DFT (r2SCAN) predicts that a Ga atom (bonded to 4 O; 3.61 Å from the defect) at an O vacancy holding two H (charge +2; as one H on metal and a hydroxyl; the missing O was bonded to 2 In and 2 Ga; nearest metals Ga at 1.8 Å, In at 2.0 Å, Ga at 2.4 Å, In at 2.6 Å and In at 3.7 Å) in a-InGaZnO4 obtained at a quenching rate of 270 K ps⁻¹ (remark: such values missed their lab check; a learned potential made the glass) has a quadrupole coupling C_Q of ⁷¹Ga of 18.3 MHz and a field-gradient asymmetry η of 0.75.
HSE06 on r2SCAN geometries predicts that a Ga atom (bonded to 5 O at 1.81 to 2.10 Å) in amorphous Ga2O3 (defect-free, quenched sample 3) (remark: such values missed their lab check; a learned potential made the glass) has a quadrupole coupling C_Q of ⁷¹Ga of -17.8 MHz.
HSE06 on r2SCAN geometries gives a Ga atom (neighbours O at 1.83, 1.96, 1.98 and 2.05 Å; H at 1.67 Å; nearest metal Zn at 2.99 Å; 1.67 Å from the defect) at an O vacancy holding one H (charge -1; as H on metal; the missing O was bonded to 3 Ga; nearest metals Ga at 1.8 Å, Ga at 2.0 Å, Ga at 2.3 Å, In at 2.8 Å and Ga at 2.9 Å) in amorphous In-Ga-Zn oxide (In:Ga:Zn = 1:4:1) (remark: such values missed their lab check; a learned potential made the glass; metals trap two of the electrons, and in HSE06 such forms are almost never as stable as charge +1; includes a lasting rearrangement of the glass) a quadrupole coupling C_Q of ⁷¹Ga of -13.2 MHz and a field-gradient asymmetry η of 0.26.
LAK on r2SCAN geometries gives a Ga atom (bonded to 5 O; 3.87 Å from the defect) at an O vacancy holding one H (charge +1; as H on metal; the missing O was bonded to 1 In and 2 Ga; nearest metals Ga at 1.9 Å, In at 2.0 Å, Ga at 2.9 Å, In at 3.1 Å and Zn at 3.3 Å) in non-crystalline In–Ga–Zn oxide with [In]:[Ga]:[Zn] = 1:2:1 (remark: such values missed their lab check; a learned potential made the glass; includes a lasting rearrangement of the glass) a quadrupole coupling C_Q of ⁷¹Ga of 23.5 MHz.
LAK on r2SCAN geometries gives a Ga atom (neighbours O at 1.85, 1.86 and 1.88 Å; H at 1.69 and 1.76 Å; nearest metal Ga at 2.86 Å; 1.64 Å from the defect) at an O vacancy holding two H (charge 0; as two H on metals; the missing O was bonded to 3 Ga; nearest metals Ga at 1.6 Å, Ga at 2.0 Å, Ga at 2.1 Å, Ga at 3.5 Å and Ga at 3.5 Å) in non-crystalline Ga-Zn oxide of metal composition Ga:Zn = 5:1 (remark: such values missed their lab check; a learned potential made the glass) a quadrupole coupling C_Q of ⁷¹Ga of -11.2 MHz and a field-gradient asymmetry η of 0.54.
HSE06 on r2SCAN geometries gives a Ga atom (bonded to 4 O; 2.73 Å from the defect) at interstitial H (charge -1; as a hydroxyl; nearest metals Ga at 2.3 Å, Zn at 2.6 Å, Ga at 2.7 Å, Zn at 2.9 Å and Zn at 3.3 Å) in non-crystalline In–Ga–Zn oxide with [In]:[Ga]:[Zn] = 1:3:2 (remark: such values missed their lab check; a learned potential made the glass; metals trap two of the electrons, and in HSE06 such forms are almost never as stable as charge +1) a quadrupole coupling C_Q of ⁷¹Ga of 21.1 MHz.
HSE06 on r2SCAN geometries predicts that a Ga atom (bonded to 4 O; 2.64 Å from the defect) at interstitial H (charge +1; as a hydroxyl; nearest metals Ga at 2.2 Å, Ga at 2.3 Å, Ga at 2.6 Å, Ga at 2.8 Å and Ga at 3.4 Å) in amorphous Ga-Zn oxide (Ga:Zn = 2:1) (remark: such values missed their lab check; a learned potential made the glass) has a quadrupole coupling C_Q of ⁷¹Ga of -11.4 MHz.
DFT (r2SCAN) predicts that a Ga atom (bonded to 4 O; 3.13 Å from the defect) at an O vacancy holding one H (charge +1; as H on metal; the missing O was bonded to 1 In and 2 Ga; nearest metals Ga at 1.7 Å, In at 2.0 Å, Ga at 2.8 Å, Ga at 2.9 Å and Ga at 3.3 Å) in amorphous In-Ga-Zn oxide (In:Ga:Zn = 2:3:1) (remark: such values missed their lab check; a learned potential made the glass) has a quadrupole coupling C_Q of ⁷¹Ga of -22.4 MHz and a field-gradient asymmetry η of 0.84.